Computed values

olivine LiFeAsO4 (Pnma)
functional: r2SCAN+U
rms displacement at 298 K (Li, a): 0.192 Å
rms displacement at 298 K (Li, b): 0.138 Å
rms displacement at 298 K (Li, c): 0.119 Å
rms displacement at 298 K (Fe, a): 0.077 Å
rms displacement at 298 K (Fe, b): 0.078 Å
rms displacement at 298 K (Fe, c): 0.083 Å

barium molybdenum oxide BaMoO3 (C222_1)
functional: r2SCAN+U
rms displacement at 298 K (O, a): 0.096 Å
rms displacement at 298 K (O, b): 0.098 Å
rms displacement at 298 K (O, c): 0.093 Å